[r2SCAN+rVV10] InSb3Se6 in P21/m: splitting between the lowest and next conduction bands at the conduction band minimum = 0.44 eV, minimum VB1–VB2 splitting over states near the VBM = 0.05 eV, hole effective mass in the lightest direction = 1.07 m₀, hole effective mass in the heaviest direction = 4.07 m₀, energy separation between the VBM and the opposite-spin valence band edge = 0.00 eV, separation ΔE between the top valence band and the next lower band at the hole band edge = 0.30 eV
[r2SCAN+rVV10] orthorhombic Y₂MoTe₃O₁₂ in Pnma: splitting between the lowest and next conduction bands at the conduction band minimum = 0.02 eV, minimum VB1–VB2 splitting over states near the VBM = 0.00 eV, hole effective mass in the lightest direction = 1.46 m₀, hole effective mass in the heaviest direction = 13.67 m₀, energy separation between the VBM and the opposite-spin valence band edge = 0.00 eV, separation ΔE between the top valence band and the next lower band at the hole band edge = 0.04 eV
[DFT (r2SCAN)] orthorhombic strontium hafnium oxide in Pnma: splitting between the lowest and next conduction bands at the conduction band minimum = 0.04 eV, minimum VB1–VB2 splitting over states near the VBM = 0.00 eV, hole effective mass in the lightest direction = 3.18 m₀, hole effective mass in the heaviest direction = 4.07 m₀, energy separation between the VBM and the opposite-spin valence band edge = 0.00 eV, separation ΔE between the top valence band and the next lower band at the hole band edge = 0.04 eV
[DFT (r2SCAN)] rhombohedral calcium zirconium nitride (CaZrN₂) in R3̄m: splitting between the lowest and next conduction bands at the conduction band minimum = 4.58 eV, minimum VB1–VB2 splitting over states near the VBM = 0.00 eV, hole effective mass in the lightest direction = 0.43 m₀, hole effective mass in the heaviest direction = 0.97 m₀, energy separation between the VBM and the opposite-spin valence band edge = 0.00 eV, separation ΔE between the top valence band and the next lower band at the hole band edge = 0.00 eV
[DFT (r2SCAN)] cubic Lu₃Sb₅O₁₂ in I4̄3m: splitting between the lowest and next conduction bands at the conduction band minimum = 0.17 eV, minimum VB1–VB2 splitting over states near the VBM = 0.00 eV, hole effective mass in the lightest direction = 6.79 m₀, hole effective mass in the heaviest direction = 6.79 m₀, energy separation between the VBM and the opposite-spin valence band edge = 0.00 eV, separation ΔE between the top valence band and the next lower band at the hole band edge = 0.23 eV
[r2SCAN+rVV10] trigonal Li₂ZrCl₆ (lithium hexachlorozirconate) in P3̄1m: splitting between the lowest and next conduction bands at the conduction band minimum = 0.14 eV, minimum VB1–VB2 splitting over states near the VBM = 0.09 eV, hole effective mass in the lightest direction = 0.73 m₀, hole effective mass in the heaviest direction = 5.16 m₀, energy separation between the VBM and the opposite-spin valence band edge = 0.00 eV, separation ΔE between the top valence band and the next lower band at the hole band edge = 0.19 eV